C at a Σ = 11 (332)[1$\bar{1}$0] symmetric tilt GB in body-centred cubic Mo, one solute per 0.93 nm² of boundary area; r²SCAN (remark: not checked against measurements); free surface segregation energy of an interstitial solute relative to bulk Mo, solute left in place on cleaving (< 0 when bound) -1.36 eV
C at the coincidence interface of Mo(110) with Ti(0001), one solute atom per 1.05 nm², matched at 15:14 surface cells, rotated by 0.4°, Ti strained by 1.4% and -0.6%; r²SCAN (remark: not checked against measurements; an idealized interface, with no sites tried inside the Ti; the partner has distorted; the host has moments that may be an artifact); free surface segregation energy, bulk Mo interstitial site → Mo fracture surface (negative when surface-bound) -1.57 eV
oxygen at the coincidence-lattice interface of molybdenum (110) with the nitrogen-terminated (111) face of TiN, 1 solute per 0.98 nm², 14:13 surface unit cell match, twist angle 0.8°, TiN strain 0.2% and -2.7%; r²SCAN (remark: not checked against measurements; an idealized interface, with no sites tried inside the TiN; the fracture surfaces are metastable); free surface segregation energy, bulk Mo interstitial site → Mo fracture surface (negative when surface-bound) -4.50 eV